Relaxed structures from a DFT study of the reaction O-In(NMe2)2* + H2O → O-In(NMe2)(OH)* + HNMe2 (co-reactant's ligand exchange; following O-H* + In(NMe2)3 → O-In(NMe2)2* + HNMe2; the grafted In is bonded to one O and two OH of the surface) on hydroxylated β-Ga2O3(010), with 5.8 terminal OH and 5.8 bridging OH per nm²

They can include metastable forms and reference structures, such as a clean host or a free molecule. Learned potentials proposed many of the starting structures, and made any amorphous part.

A slab (C4Ga48H45InN2O89), relaxed in r2SCAN+rVV10 with the first 64 atoms held:
189
Lattice="11.595 0 0 -2.9132 11.8541 0 0 0 30" pbc="T T F"
H 0.086 2.013 6
H 5.876 2.017 6.003
H 3.481 5.823 6.08
H 9.279 5.826 6.08
H 0.776 6.104 6.14
H 6.575 6.106 6.142
H 3.143 9.469 6.338
H 8.938 9.467 6.337
O 2.661 6.245 6.366
O 8.458 6.245 6.366
O -0.102 5.953 6.536
O 5.697 5.956 6.538
O 8.56 10.249 6.75
O 2.764 10.25 6.752
O -0.211 1.915 6.909
O 5.583 1.913 6.912
H -0.789 7.461 7.334
H 5.008 7.463 7.335
H 4.661 0.448 7.402
H 10.461 0.448 7.402
H -1.98 11.414 7.382
H 3.818 11.414 7.382
H 4.384 3.201 7.571
H 10.173 3.206 7.567
Ga 0.117 4.928 8.009
Ga 5.914 4.929 8.009
Ga 2.827 6.977 7.999
Ga 8.624 6.977 8
O 1.466 0.061 8.066
O 7.262 0.062 8.067
O -1.32 7.886 8.054
O 4.476 7.888 8.054
O 1.3 11.826 8.138
O 7.098 11.827 8.137
O 1.547 3.789 8.156
O 7.344 3.789 8.156
O 4.306 3.982 8.152
O 10.102 3.982 8.155
O 1.374 8.075 8.206
O 7.172 8.075 8.206
Ga 1.709 9.922 8.244
Ga 7.506 9.922 8.244
Ga 1.116 1.959 8.26
Ga 6.912 1.959 8.261
Ga 2.921 4.041 9.534
Ga 8.717 4.042 9.535
Ga 4.236 1.048 9.644
Ga 10.034 1.049 9.644
O 2.686 2.036 9.598
O 8.483 2.036 9.598
O 0.06 5.902 9.586
O 5.857 5.903 9.587
O 2.857 5.961 9.554
O 8.654 5.961 9.554
Ga -0.03 7.827 9.558
Ga 5.768 7.827 9.558
O 0.17 9.834 9.603
O 5.967 9.835 9.604
Ga -1.381 10.825 9.586
Ga 4.416 10.825 9.586
O 2.834 9.941 9.747
O 8.632 9.941 9.747
O 0.026 1.931 9.768
O 5.823 1.93 9.769
O -1.287 7.874 11.04
O 1.538 3.853 11.131
O 7.339 3.856 11.141
O 4.146 3.983 11.051
O 9.933 3.984 11.081
Ga -0.048 4.835 11.071
Ga 5.763 4.845 11.083
Ga 2.909 7.002 11.066
Ga 8.692 7.005 11.066
O 4.509 7.886 11.052
O 1.334 8.005 11.141
O 7.127 8.012 11.134
O 4.393 11.827 11.145
O 4.276 0.043 11.184
O 10.072 0.048 11.184
Ga 1.324 1.872 11.219
Ga 7.126 1.89 11.216
Ga 1.552 9.988 11.206
Ga 7.347 9.987 11.21
O -1.399 11.816 11.153
Ga 2.967 4.042 12.56
Ga 8.777 4.061 12.641
O 0.047 5.882 12.589
O 5.826 5.9 12.59
O 2.829 5.966 12.589
O 8.61 5.973 12.584
Ga -0.111 7.799 12.554
Ga 5.676 7.816 12.593
O 0.102 9.79 12.641
O 5.899 9.803 12.635
Ga 4.353 1.075 12.713
Ga 10.145 1.073 12.72
O 0.158 1.943 12.735
O 5.96 1.944 12.737
O 2.766 2.057 12.651
O 8.57 2.073 12.659
O 2.719 9.928 12.736
O 8.518 9.932 12.734
Ga -1.47 10.804 12.699
Ga 4.33 10.807 12.682
O 4.259 3.981 14.004
O -1.381 7.85 14.007
O 9.981 4.05 14.142
Ga 0.002 4.84 14.095
Ga 5.843 4.9 14.133
Ga 2.877 6.986 14.109
Ga 8.617 6.97 14.115
O 4.437 7.888 14.086
O 7.072 7.967 14.141
O 4.281 0.027 14.227
O 10.079 0.026 14.227
Ga 7.239 1.934 14.22
O 1.589 3.884 14.181
O 7.395 3.923 14.213
O 1.294 7.955 14.189
Ga 1.442 9.958 14.202
Ga 7.247 9.965 14.217
O -1.419 11.831 14.24
O 4.378 11.843 14.207
Ga 1.408 1.895 14.25
Ga 3.212 3.988 15.519
Ga -0.291 7.884 15.516
O 2.825 2.149 15.621
O 8.602 2.13 15.621
O 5.595 5.917 15.611
O 0.177 5.97 15.623
Ga 5.684 7.829 15.618
O 0.057 9.725 15.569
O 5.841 9.732 15.585
O 0.075 1.913 15.667
O 5.911 1.923 15.7
O 2.711 5.879 15.662
O 8.671 5.978 15.669
O 8.558 9.908 15.723
Ga 4.418 10.839 15.744
Ga 4.26 1.034 15.778
Ga 10.038 1.021 15.786
Ga 8.856 4.021 15.829
H 1.722 5.898 15.825
O 2.739 9.934 15.779
Ga -1.396 10.826 15.791
H -0.092 2.776 16.128
H -0.315 5.406 16.304
H 9.139 6.538 16.346
H 6.475 1.509 16.387
H 2.19 10.433 16.445
H 8.017 10.279 16.456
H 3.371 8.586 16.589
O -0.99 4.032 16.744
H 3.51 7.039 16.757
O 3.986 7.883 16.916
O -1.296 7.578 17.04
O 4.206 4.084 17.12
O 6.725 7.525 17.229
O 4.435 0.002 17.267
O 10.194 0.005 17.281
O 4.393 11.821 17.277
H -1.717 8.368 17.393
O -1.204 11.526 17.438
In 5.986 5.451 17.603
H 0.626 11.691 17.623
H 0.935 0.182 17.703
H 4.004 3.353 17.711
H 10.544 3.982 17.701
N 7.837 4.24 17.664
H 3.558 11.687 17.748
H 6.401 11.732 17.668
H 6.676 2.472 17.878
H 6.543 8.211 17.877
H 9.083 5.914 18.19
H 8.351 2.301 18.401
C 7.497 2.985 18.366
C 8.639 5.026 18.635
H 9.438 4.412 19.075
H 7.189 3.202 19.395
H 8.013 5.337 19.481
N 5.3 5.711 19.527
H 4.476 3.78 19.696
H 6.135 7.624 19.785
C 4.787 4.622 20.318
C 5.732 6.796 20.37
H 3.906 4.935 20.902
H 5.523 4.231 21.046
H 4.892 7.197 20.959
H 6.512 6.499 21.096

A slab (C4Ga48H45InN2O89), relaxed in r2SCAN+rVV10 with the first 64 atoms held:
189
Lattice="11.595 0 0 -2.9132 11.8541 0 0 0 30" pbc="T T F"
H 0.086 2.013 6
H 5.876 2.017 6.003
H 3.481 5.823 6.08
H 9.279 5.826 6.08
H 0.776 6.104 6.14
H 6.575 6.106 6.142
H 3.143 9.469 6.338
H 8.938 9.467 6.337
O 2.661 6.245 6.366
O 8.458 6.245 6.366
O -0.102 5.953 6.536
O 5.697 5.956 6.538
O 8.56 10.249 6.75
O 2.764 10.25 6.752
O -0.211 1.915 6.909
O 5.583 1.913 6.912
H -0.789 7.461 7.334
H 5.008 7.463 7.335
H 4.661 0.448 7.402
H 10.461 0.448 7.402
H -1.98 11.414 7.382
H 3.818 11.414 7.382
H 4.384 3.201 7.571
H 10.173 3.206 7.567
Ga 0.117 4.928 8.009
Ga 5.914 4.929 8.009
Ga 2.827 6.977 7.999
Ga 8.624 6.977 8
O 1.466 0.061 8.066
O 7.262 0.062 8.067
O -1.32 7.886 8.054
O 4.476 7.888 8.054
O 1.3 11.826 8.138
O 7.098 11.827 8.137
O 1.547 3.789 8.156
O 7.344 3.789 8.156
O 4.306 3.982 8.152
O 10.102 3.982 8.155
O 1.374 8.075 8.206
O 7.172 8.075 8.206
Ga 1.709 9.922 8.244
Ga 7.506 9.922 8.244
Ga 1.116 1.959 8.26
Ga 6.912 1.959 8.261
Ga 2.921 4.041 9.534
Ga 8.717 4.042 9.535
Ga 4.236 1.048 9.644
Ga 10.034 1.049 9.644
O 2.686 2.036 9.598
O 8.483 2.036 9.598
O 0.06 5.902 9.586
O 5.857 5.903 9.587
O 2.857 5.961 9.554
O 8.654 5.961 9.554
Ga -0.03 7.827 9.558
Ga 5.768 7.827 9.558
O 0.17 9.834 9.603
O 5.967 9.835 9.604
Ga -1.381 10.825 9.586
Ga 4.416 10.825 9.586
O 2.834 9.941 9.747
O 8.632 9.941 9.747
O 0.026 1.931 9.768
O 5.823 1.93 9.769
O 4.506 7.883 11.045
O 1.538 3.859 11.133
O 7.34 3.856 11.138
O 4.148 3.986 11.054
O 9.933 3.985 11.083
Ga -0.05 4.844 11.083
Ga 5.766 4.844 11.083
Ga 2.902 7.003 11.067
Ga 8.699 7.004 11.063
O -1.285 7.874 11.052
O 1.329 8.003 11.139
O 7.13 8.011 11.133
O 4.396 11.825 11.145
O 4.271 0.043 11.182
O 10.073 0.043 11.18
Ga 1.326 1.879 11.219
Ga 7.128 1.888 11.214
Ga 1.546 9.986 11.202
Ga 7.349 9.988 11.208
O -1.401 11.82 11.153
Ga 2.971 4.053 12.562
Ga 8.777 4.053 12.646
O 0.031 5.882 12.609
O 5.835 5.903 12.589
O 2.819 5.969 12.589
O 8.616 5.974 12.58
Ga -0.112 7.803 12.578
Ga 5.681 7.812 12.564
O 0.1 9.794 12.633
O 5.894 9.791 12.635
Ga 4.347 1.076 12.71
Ga 10.149 1.075 12.709
O 0.159 1.947 12.735
O 5.958 1.934 12.731
O 2.769 2.071 12.655
O 8.571 2.062 12.651
O 2.719 9.92 12.722
O 8.519 9.934 12.735
Ga -1.467 10.81 12.702
Ga 4.326 10.806 12.682
O 4.258 4.03 14.026
Ga -0.012 4.85 14.129
Ga 5.868 4.898 14.136
Ga 2.828 6.974 14.126
Ga 8.63 6.973 14.102
O -1.383 7.874 14.058
O 4.404 7.861 14.058
O 4.279 0.03 14.221
O 10.07 0.033 14.216
Ga 7.232 1.907 14.212
O 1.579 3.889 14.193
O 7.394 3.891 14.182
O 9.966 4.057 14.155
O 1.26 7.945 14.169
O 7.087 7.982 14.155
Ga 1.453 9.962 14.194
Ga 7.249 9.978 14.211
O -1.428 11.833 14.244
O 4.377 11.815 14.22
Ga 1.401 1.894 14.256
Ga 3.167 3.993 15.513
Ga 5.586 7.829 15.513
O 0.075 9.748 15.549
O 2.827 2.146 15.612
O 8.57 2.118 15.629
O 5.856 5.955 15.61
O 8.759 5.976 15.645
Ga -0.264 7.885 15.556
O 5.856 9.709 15.578
O 0.065 1.916 15.669
O 5.895 1.928 15.678
O 2.765 5.897 15.667
O 0.155 5.973 15.656
O 2.761 9.84 15.697
Ga 4.257 1.014 15.782
Ga 10.021 1.041 15.768
Ga 8.804 4.014 15.838
O 8.517 9.984 15.769
Ga -1.385 10.82 15.795
Ga 4.389 10.78 15.753
H 1.822 5.959 15.95
H -0.124 2.78 16.13
H -0.362 5.44 16.328
H 6.466 1.568 16.384
H 8.31 6.476 16.362
H 2.223 10.185 16.437
H 7.992 10.525 16.432
O 10.552 3.98 16.749
H 7.852 8.575 16.996
O 4.134 4.113 17.143
O 7.277 11.834 17.239
O 4.457 0.061 17.31
O 5.025 7.622 17.299
O -0.943 7.834 17.282
O 4.4 11.725 17.303
O -1.173 11.513 17.447
O 7.984 7.757 17.504
N 7.726 4.301 17.625
H 8.978 7.767 17.581
H 6.402 11.675 17.628
H 0.972 0.168 17.728
H 4.035 3.331 17.695
H 10.496 3.923 17.706
In 5.774 5.512 17.656
H -0.676 8.633 17.75
H 0.65 11.744 17.664
H 3.527 11.685 17.724
H 6.41 2.636 17.83
H 5.275 8.33 17.9
H 9.215 5.756 18.163
H 8.075 2.299 18.313
C 7.288 3.061 18.31
C 8.613 4.971 18.614
H 9.293 4.239 19.075
H 7.019 3.291 19.347
H 8.019 5.386 19.434
N 5.576 5.563 19.727
H 4.49 3.771 19.925
H 6.477 7.453 19.902
H 3.478 5.222 20.083
H 4.717 7.487 20.164
C 4.479 4.802 20.29
C 5.634 6.888 20.312
H 4.584 4.753 21.383
H 5.788 6.811 21.398

A slab (C4Ga48H45InN2O89), relaxed in r2SCAN+rVV10 with the first 64 atoms held:
189
Lattice="11.595 0 0 -2.9132 11.8541 0 0 0 30" pbc="T T F"
H 0.086 2.013 6
H 5.876 2.017 6.003
H 3.481 5.823 6.08
H 9.279 5.826 6.08
H 0.776 6.104 6.14
H 6.575 6.106 6.142
H 3.143 9.469 6.338
H 8.938 9.467 6.337
O 2.661 6.245 6.366
O 8.458 6.245 6.366
O -0.102 5.953 6.536
O 5.697 5.956 6.538
O 8.56 10.249 6.75
O 2.764 10.25 6.752
O -0.211 1.915 6.909
O 5.583 1.913 6.912
H -0.789 7.461 7.334
H 5.008 7.463 7.335
H 4.661 0.448 7.402
H 10.461 0.448 7.402
H -1.98 11.414 7.382
H 3.818 11.414 7.382
H 4.384 3.201 7.571
H 10.173 3.206 7.567
Ga 0.117 4.928 8.009
Ga 5.914 4.929 8.009
Ga 2.827 6.977 7.999
Ga 8.624 6.977 8
O 1.466 0.061 8.066
O 7.262 0.062 8.067
O -1.32 7.886 8.054
O 4.476 7.888 8.054
O 1.3 11.826 8.138
O 7.098 11.827 8.137
O 1.547 3.789 8.156
O 7.344 3.789 8.156
O 4.306 3.982 8.152
O 10.102 3.982 8.155
O 1.374 8.075 8.206
O 7.172 8.075 8.206
Ga 1.709 9.922 8.244
Ga 7.506 9.922 8.244
Ga 1.116 1.959 8.26
Ga 6.912 1.959 8.261
Ga 2.921 4.041 9.534
Ga 8.717 4.042 9.535
Ga 4.236 1.048 9.644
Ga 10.034 1.049 9.644
O 2.686 2.036 9.598
O 8.483 2.036 9.598
O 0.06 5.902 9.586
O 5.857 5.903 9.587
O 2.857 5.961 9.554
O 8.654 5.961 9.554
Ga -0.03 7.827 9.558
Ga 5.768 7.827 9.558
O 0.17 9.834 9.603
O 5.967 9.835 9.604
Ga -1.381 10.825 9.586
Ga 4.416 10.825 9.586
O 2.834 9.941 9.747
O 8.632 9.941 9.747
O 0.026 1.931 9.768
O 5.823 1.93 9.769
O -1.289 7.867 11.042
O 7.336 3.849 11.145
O 1.54 3.855 11.13
O 4.145 3.98 11.05
O 9.936 3.978 11.076
Ga -0.047 4.833 11.067
Ga 5.761 4.84 11.07
Ga 2.913 6.997 11.08
Ga 8.688 7.002 11.07
O 4.511 7.887 11.056
O 1.334 8.001 11.143
O 7.129 8.013 11.134
O 4.393 11.824 11.148
O 4.273 0.041 11.182
O 10.075 0.048 11.182
Ga 1.327 1.872 11.217
Ga 7.127 1.882 11.217
Ga 1.552 9.984 11.204
Ga 7.346 9.985 11.209
O -1.396 11.817 11.154
O 2.767 2.057 12.649
Ga 2.965 4.048 12.559
Ga 8.782 4.05 12.628
O 0.047 5.876 12.586
O 5.825 5.908 12.563
O 2.841 5.972 12.615
O 8.604 5.959 12.587
Ga -0.113 7.793 12.556
Ga 5.672 7.827 12.61
O 0.097 9.782 12.647
O 5.901 9.811 12.627
Ga 4.35 1.072 12.71
Ga 10.152 1.072 12.716
O 0.162 1.945 12.733
O 5.963 1.93 12.743
O 8.571 2.065 12.666
O 2.713 9.932 12.73
O 8.524 9.938 12.732
Ga -1.465 10.81 12.703
Ga 4.328 10.806 12.691
O 4.275 3.958 13.99
O -1.397 7.823 14.008
O 9.999 4.034 14.128
Ga 0.016 4.845 14.095
Ga 5.852 4.889 14.079
Ga 8.588 6.963 14.118
O 4.416 7.937 14.095
O 7.064 7.976 14.132
O 4.264 0.021 14.221
O 10.099 0.032 14.226
Ga 1.413 1.9 14.248
Ga 7.233 1.903 14.227
O 1.593 3.88 14.173
O 7.397 3.903 14.217
Ga 2.886 6.986 14.157
O 1.279 7.935 14.194
Ga 1.443 9.945 14.2
Ga 7.258 9.963 14.208
O -1.416 11.837 14.247
O 4.378 11.819 14.231
Ga 3.235 3.995 15.509
O 5.606 5.956 15.511
Ga -0.303 7.873 15.511
O 8.595 2.126 15.638
O 2.839 2.165 15.629
O 0.172 5.956 15.643
O 0.048 9.713 15.579
O 5.902 9.775 15.575
O 0.077 1.915 15.674
O 5.915 1.903 15.725
O 2.737 5.847 15.679
O 8.643 5.93 15.665
Ga 5.612 7.885 15.674
O 2.713 9.913 15.735
O 8.579 9.904 15.735
Ga 4.258 1.014 15.769
Ga 10.038 1.013 15.784
Ga 8.869 4.001 15.763
Ga -1.386 10.832 15.799
Ga 4.401 10.763 15.761
H 1.761 5.875 15.862
H -0.089 2.773 16.132
H -0.333 5.414 16.32
H 9.147 6.483 16.331
H 6.475 1.419 16.378
H 2.174 10.352 16.433
H 8.022 10.273 16.455
O 10.543 4.025 16.769
H 3.448 8.293 16.796
O -1.366 7.562 17.009
O 4.283 4.064 17.127
O 4.324 8.028 17.096
O 6.886 7.477 17.197
H -1.931 8.319 17.205
O 10.185 0.041 17.31
O 4.412 0.051 17.305
O 4.352 11.814 17.26
In 6.017 5.456 17.427
O -1.212 11.573 17.435
H 4.336 3.188 17.525
H 0.593 11.748 17.639
H 0.932 0.255 17.657
H 10.449 3.917 17.717
H 3.523 11.657 17.735
H 6.379 11.731 17.652
N 7.754 4.246 17.763
H 6.663 8.163 17.835
H 6.63 2.454 17.9
H 8.984 5.926 18.264
C 7.419 2.976 18.43
H 8.288 2.311 18.459
H 4.538 7.153 18.485
C 8.579 5.022 18.715
H 3.002 5.442 18.729
H 9.409 4.412 19.096
N 4.84 6.363 19.12
H 7.086 3.148 19.464
H 8.003 5.302 19.607
C 3.623 5.684 19.586
H 6.525 7.379 19.88
H 3.879 4.759 20.106
C 5.624 6.888 20.245
H 3.069 6.332 20.273
H 5.038 7.609 20.824
H 5.917 6.072 20.908

A slab (C2Ga48H38InNO89), relaxed in r2SCAN+rVV10 with the first 64 atoms held:
179
Lattice="11.595 0 0 -2.9132 11.8541 0 0 0 30" pbc="T T F"
H 0.086 2.013 6
H 5.876 2.017 6.003
H 3.481 5.823 6.08
H 9.279 5.826 6.08
H 0.776 6.104 6.14
H 6.575 6.106 6.142
H 3.143 9.469 6.338
H 8.938 9.467 6.337
O 2.661 6.245 6.366
O 8.458 6.245 6.366
O -0.102 5.953 6.536
O 5.697 5.956 6.538
O 8.56 10.249 6.75
O 2.764 10.25 6.752
O -0.211 1.915 6.909
O 5.583 1.913 6.912
H -0.789 7.461 7.334
H 5.008 7.463 7.335
H 4.661 0.448 7.402
H 10.461 0.448 7.402
H -1.98 11.414 7.382
H 3.818 11.414 7.382
H 4.384 3.201 7.571
H 10.173 3.206 7.567
Ga 0.117 4.928 8.009
Ga 5.914 4.929 8.009
Ga 2.827 6.977 7.999
Ga 8.624 6.977 8
O 1.466 0.061 8.066
O 7.262 0.062 8.067
O -1.32 7.886 8.054
O 4.476 7.888 8.054
O 1.3 11.826 8.138
O 7.098 11.827 8.137
O 1.547 3.789 8.156
O 7.344 3.789 8.156
O 4.306 3.982 8.152
O 10.102 3.982 8.155
O 1.374 8.075 8.206
O 7.172 8.075 8.206
Ga 1.709 9.922 8.244
Ga 7.506 9.922 8.244
Ga 1.116 1.959 8.26
Ga 6.912 1.959 8.261
Ga 2.921 4.041 9.534
Ga 8.717 4.042 9.535
Ga 4.236 1.048 9.644
Ga 10.034 1.049 9.644
O 2.686 2.036 9.598
O 8.483 2.036 9.598
O 0.06 5.902 9.586
O 5.857 5.903 9.587
O 2.857 5.961 9.554
O 8.654 5.961 9.554
Ga -0.03 7.827 9.558
Ga 5.768 7.827 9.558
O 0.17 9.834 9.603
O 5.967 9.835 9.604
Ga -1.381 10.825 9.586
Ga 4.416 10.825 9.586
O 2.834 9.941 9.747
O 8.632 9.941 9.747
O 0.026 1.931 9.768
O 5.823 1.93 9.769
O -1.286 7.875 11.044
O 4.504 7.885 11.05
O 1.54 3.854 11.134
O 7.337 3.855 11.133
O 4.146 3.983 11.053
O 9.936 3.986 11.074
Ga -0.045 4.838 11.073
Ga 5.762 4.843 11.078
Ga 2.903 6.998 11.073
Ga 8.696 7.005 11.067
O 1.332 8.005 11.139
O 7.126 8.011 11.134
O 4.394 11.822 11.147
O 4.275 0.044 11.185
O 10.074 0.045 11.183
Ga 1.327 1.873 11.221
Ga 7.127 1.883 11.217
Ga 1.551 9.988 11.207
Ga 7.349 9.988 11.209
O -1.4 11.817 11.156
O 8.572 2.063 12.646
Ga 2.972 4.046 12.564
Ga 8.771 4.057 12.617
O 0.049 5.883 12.59
O 5.823 5.901 12.583
O 2.835 5.97 12.601
O 8.608 5.977 12.588
Ga -0.107 7.803 12.562
Ga 5.676 7.814 12.572
O 0.102 9.794 12.644
O 5.897 9.795 12.635
Ga 4.349 1.07 12.719
Ga 10.147 1.074 12.716
O 0.161 1.944 12.741
O 5.959 1.935 12.742
O 2.767 2.059 12.653
O 2.72 9.917 12.732
O 8.52 9.929 12.733
Ga -1.468 10.807 12.704
Ga 4.327 10.803 12.686
O 4.256 3.988 14.022
O -1.375 7.849 14.023
O 9.988 4.068 14.117
Ga 0.014 4.858 14.105
Ga 5.852 4.878 14.113
Ga 2.854 6.982 14.138
Ga 8.631 6.97 14.124
O 4.426 7.874 14.094
O 7.081 7.971 14.142
O 4.279 0.023 14.233
O 10.093 0.032 14.226
Ga 7.231 1.904 14.224
O 1.59 3.885 14.184
O 7.408 3.909 14.154
O 1.271 7.942 14.174
Ga 1.456 9.954 14.212
Ga 7.253 9.98 14.213
O 4.375 11.82 14.22
Ga 1.404 1.89 14.259
O -1.43 11.827 14.253
Ga 3.167 3.989 15.515
Ga 5.678 7.82 15.523
Ga -0.272 7.872 15.53
O 2.821 2.14 15.612
O 8.597 2.119 15.593
O 5.73 5.915 15.588
O 0.065 9.718 15.578
O 5.849 9.723 15.572
O 5.895 1.943 15.715
O 0.051 1.953 15.676
Ga 8.832 4.034 15.715
O 0.168 5.944 15.65
O 2.763 5.898 15.67
O 8.642 6.018 15.704
O 2.761 9.852 15.726
O 8.549 9.896 15.73
Ga 4.257 1.018 15.792
Ga 10.03 1.025 15.787
Ga -1.395 10.807 15.799
Ga 4.391 10.794 15.759
H 1.81 5.945 15.927
H -0.099 2.785 16.18
H -0.36 5.413 16.328
H 6.453 1.551 16.419
H 9.187 6.514 16.374
H 2.215 10.226 16.451
H 8.011 10.3 16.451
O 10.435 4.082 16.813
O -1.258 7.562 17.064
O 4.06 4.12 17.176
O 7.574 4.121 17.21
O 4.431 0.024 17.298
O 4.371 11.807 17.277
O 7.28 11.839 17.265
O 5.602 7.595 17.389
O -1.227 11.512 17.446
H -1.58 8.359 17.495
H 7.474 3.241 17.591
In 5.841 5.354 17.576
H 0.894 0.139 17.715
H 4.002 3.339 17.736
H 10.218 4.121 17.749
H 0.626 11.716 17.66
H 3.518 11.702 17.726
H 6.407 11.732 17.67
H 5.753 8.354 17.958
N 5.743 5.071 19.609
H 3.68 5.473 19.681
H 7.821 4.907 19.869
C 4.589 5.668 20.256
C 6.951 5.339 20.367
H 4.673 6.761 20.394
H 7.148 6.414 20.524
H 4.452 5.232 21.255
H 6.877 4.883 21.364

A slab (C2Ga48H38InNO89), relaxed in r2SCAN+rVV10 with the first 64 atoms held:
179
Lattice="11.595 0 0 -2.9132 11.8541 0 0 0 30" pbc="T T F"
H 0.086 2.013 6
H 5.876 2.017 6.003
H 3.481 5.823 6.08
H 9.279 5.826 6.08
H 0.776 6.104 6.14
H 6.575 6.106 6.142
H 3.143 9.469 6.338
H 8.938 9.467 6.337
O 2.661 6.245 6.366
O 8.458 6.245 6.366
O -0.102 5.953 6.536
O 5.697 5.956 6.538
O 8.56 10.249 6.75
O 2.764 10.25 6.752
O -0.211 1.915 6.909
O 5.583 1.913 6.912
H -0.789 7.461 7.334
H 5.008 7.463 7.335
H 4.661 0.448 7.402
H 10.461 0.448 7.402
H -1.98 11.414 7.382
H 3.818 11.414 7.382
H 4.384 3.201 7.571
H 10.173 3.206 7.567
Ga 0.117 4.928 8.009
Ga 5.914 4.929 8.009
Ga 2.827 6.977 7.999
Ga 8.624 6.977 8
O 1.466 0.061 8.066
O 7.262 0.062 8.067
O -1.32 7.886 8.054
O 4.476 7.888 8.054
O 1.3 11.826 8.138
O 7.098 11.827 8.137
O 1.547 3.789 8.156
O 7.344 3.789 8.156
O 4.306 3.982 8.152
O 10.102 3.982 8.155
O 1.374 8.075 8.206
O 7.172 8.075 8.206
Ga 1.709 9.922 8.244
Ga 7.506 9.922 8.244
Ga 1.116 1.959 8.26
Ga 6.912 1.959 8.261
Ga 2.921 4.041 9.534
Ga 8.717 4.042 9.535
Ga 4.236 1.048 9.644
Ga 10.034 1.049 9.644
O 2.686 2.036 9.598
O 8.483 2.036 9.598
O 0.06 5.902 9.586
O 5.857 5.903 9.587
O 2.857 5.961 9.554
O 8.654 5.961 9.554
Ga -0.03 7.827 9.558
Ga 5.768 7.827 9.558
O 0.17 9.834 9.603
O 5.967 9.835 9.604
Ga -1.381 10.825 9.586
Ga 4.416 10.825 9.586
O 2.834 9.941 9.747
O 8.632 9.941 9.747
O 0.026 1.931 9.768
O 5.823 1.93 9.769
O -1.286 7.874 11.044
O 4.504 7.885 11.049
O 1.54 3.854 11.133
O 7.337 3.855 11.133
O 4.146 3.982 11.053
O 9.935 3.987 11.075
Ga -0.045 4.838 11.073
Ga 5.762 4.843 11.077
Ga 2.903 6.998 11.072
Ga 8.696 7.004 11.069
O 1.332 8.004 11.139
O 7.127 8.011 11.133
O 4.394 11.822 11.147
O 4.275 0.043 11.185
O 10.075 0.045 11.183
Ga 1.327 1.874 11.221
Ga 7.127 1.883 11.218
Ga 1.55 9.988 11.207
Ga 7.35 9.988 11.208
O -1.4 11.817 11.155
O 8.572 2.063 12.646
Ga 2.972 4.046 12.564
Ga 8.771 4.057 12.618
O 0.05 5.883 12.59
O 5.823 5.902 12.582
O 2.835 5.97 12.6
O 8.607 5.978 12.591
Ga -0.109 7.802 12.562
Ga 5.677 7.814 12.57
O 0.102 9.793 12.644
O 5.897 9.795 12.634
Ga 4.349 1.07 12.719
Ga 10.148 1.074 12.716
O 0.162 1.943 12.741
O 5.96 1.934 12.742
O 2.768 2.059 12.653
O 2.72 9.917 12.731
O 8.521 9.93 12.733
Ga -1.468 10.808 12.705
Ga 4.327 10.803 12.685
O 4.259 3.988 14.022
O -1.375 7.847 14.025
O 9.987 4.072 14.118
Ga 0.016 4.857 14.106
Ga 5.855 4.88 14.113
Ga 2.852 6.981 14.137
Ga 8.629 6.971 14.129
O 4.422 7.877 14.089
O 7.079 7.973 14.141
O 4.279 0.022 14.232
O 10.096 0.031 14.226
Ga 7.232 1.904 14.226
O 1.592 3.886 14.183
O 7.408 3.907 14.152
O 1.271 7.942 14.174
Ga 1.455 9.953 14.21
Ga 7.254 9.979 14.213
O 4.377 11.818 14.219
Ga 1.405 1.892 14.26
O -1.431 11.828 14.254
Ga 3.172 3.991 15.517
Ga 5.665 7.822 15.52
Ga -0.269 7.872 15.53
O 2.823 2.141 15.612
O 8.6 2.12 15.591
O 5.74 5.919 15.585
O 0.067 9.719 15.578
O 5.853 9.722 15.575
O 5.903 1.925 15.725
O 0.052 1.956 15.676
Ga 8.832 4.038 15.716
O 0.172 5.943 15.651
O 2.767 5.898 15.671
O 8.642 6.023 15.712
O 2.763 9.849 15.724
O 8.551 9.893 15.728
Ga 4.256 1.016 15.792
Ga 10.032 1.026 15.787
Ga -1.395 10.806 15.799
Ga 4.393 10.791 15.757
H 1.815 5.944 15.932
H -0.099 2.788 16.18
H -0.357 5.414 16.33
H 6.457 1.487 16.409
H 9.194 6.518 16.379
H 2.216 10.217 16.451
H 8.013 10.295 16.45
O 10.431 4.083 16.814
O -1.248 7.562 17.066
O 4.068 4.11 17.179
O 7.557 4.102 17.199
O 4.423 0.029 17.303
O 4.358 11.823 17.265
O 7.285 11.84 17.264
O 5.507 7.589 17.38
O -1.23 11.51 17.446
H 7.404 3.192 17.473
H -1.558 8.356 17.51
In 5.854 5.381 17.582
H 0.889 0.132 17.717
H 3.99 3.311 17.71
H 0.616 11.716 17.658
H 3.513 11.695 17.724
H 6.414 11.734 17.675
H 10.212 4.119 17.75
H 5.76 8.304 17.97
N 5.892 5.445 19.631
H 4.246 6.75 19.71
H 7.386 3.992 19.879
C 6.454 4.317 20.346
H 3.892 5.133 20.348
C 4.672 5.91 20.264
H 5.778 3.445 20.414
H 4.886 6.258 21.284
H 6.689 4.61 21.379
